Computed values

## diamond cubic Si (Fd-3m), interstitial Al, with the pure elements as reservoirs
rev-vdW-DF2 with HSE06 band edges results
remark: a lower state may be missing; not checked against measurements
formation energy with the Fermi level at midgap: 2.59 eV
ground-state defect charge for E_F − E_V = E_g/2: 1 e

## orthorhombic HfO2 (Pca2_1), calcium substituting for hafnium, μ_i = μ_i(pure element) for every species
r2SCAN with HSE06 band edges results
remark: not checked against measurements
formation energy with the Fermi level at midgap: 2.88 eV
ground-state defect charge for E_F − E_V = E_g/2: -2 e

## α-Al2O3 (R-3c), interstitial W, with the pure elements as reservoirs
r2SCAN with HSE06 band edges results
remark: a lower state may be missing; an unsure finite-size correction; the guest may have taken a host atom's site; not checked against measurements
formation energy with the Fermi level at midgap: 9.75 eV
ground-state defect charge for E_F − E_V = E_g/2: 3 e

## ZB AsGa, interstitial platinum, μ_i = μ_i(pure element) for every species
rev-vdW-DF2 with HSE06 band edges results
remark: a lower state may be missing; not checked against measurements
formation energy with the Fermi level at midgap: 1.96 eV
ground-state defect charge for E_F − E_V = E_g/2: 0.00 e

## 3C-CSi (F-43m), interstitial tantalum, μ_i = μ_i(pure element) for every species
rev-vdW-DF2 with HSE06 band edges results
remark: a lower state may be missing; not checked against measurements
formation energy with the Fermi level at midgap: 9.30 eV
ground-state defect charge for E_F − E_V = E_g/2: 2 e

## rhombohedral ordered PbZr0.5Ti0.5O3 (R3m), tin substituting for titanium, μ_i = μ_i(pure element) for every species
rev-vdW-DF2 with HSE06 band edges results
remark: not checked against measurements
formation energy with the Fermi level at midgap: 4.46 eV
ground-state defect charge for E_F − E_V = E_g/2: 0.00 e

## rhombohedral YOF (R-3m), N on F's site, in the growth that favours it most, with chemical potentials relative to the elements of -1.03 eV for N and -5.22 eV for F
r2SCAN with HSE06 band edges results
remark: not checked against measurements
formation energy with the Fermi level at midgap: 3.55 eV

## LiNbO3-type LiO3Ta, yttrium substituting for tantalum, μ_i = μ_i(pure element) for every species
r2SCAN with HSE06 band edges results
remark: not checked against measurements
formation energy with the Fermi level at midgap: 1.55 eV
ground-state defect charge for E_F − E_V = E_g/2: -2 e

## cubic Dy2O3, phosphorus substituting for dysprosium, at the 8a Wyckoff position, CN = 6 (O), d_avg = 2.28 Å, Δμ_i = 0 for all exchanged species, referenced to the pure elements
r2SCAN with HSE06 band edges results
remark: the guest's 4f shell is frozen; not checked against measurements
formation energy with the Fermi level at midgap: 5.78 eV
ground-state defect charge for E_F − E_V = E_g/2: 2 e

## hexagonal GeO2, tantalum substituting for germanium, μ_i = μ_i(pure element) for every species
HSE06 results
remark: a hybrid suits this metal reservoir poorly; not checked against measurements
formation energy with the Fermi level at midgap: -4.07 eV
ground-state defect charge for E_F − E_V = E_g/2: 1 e
defect formation energy at the valence band maximum (q = +1): -6.99 eV
defect formation energy at the valence band maximum (q = -1): 2.97 eV

## orthorhombic GeSe, oxygen substituting for selenium, μ_i = μ_i(pure element) for every species
HSE06 results
remark: not checked against measurements
formation energy with the Fermi level at midgap: -1.07 eV
ground-state defect charge for E_F − E_V = E_g/2: 0.00 e
defect formation energy at the valence band maximum (q = 0): -1.07 eV
defect formation energy at the valence band maximum (q = -2): 1.63 eV

## 3R-MoS2 (R3m), iron substituting for molybdenum, μ_i = μ_i(pure element) for every species
r2SCAN+rVV10 with HSE06 band edges results
remark: not checked against measurements
formation energy with the Fermi level at midgap: 3.51 eV
ground-state defect charge for E_F − E_V = E_g/2: -1 e